Calculated properties

- pyrochlore Lu$_2$Sn$_2$O$_7$: r2SCAN shear modulus G 105 GPa, E-modulus 267 GPa
- orthorhombic Mn1 P1 Ti1 [Pnma]: r2SCAN shear modulus G 123 GPa, E-modulus 295 GPa
- Co2FeAl [Fm-3m]: r2SCAN shear modulus G 120 GPa, E-modulus 302 GPa
- orthorhombic Ag$_2$CrO$_4$: r2SCAN shear modulus G 11 GPa, E-modulus 31 GPa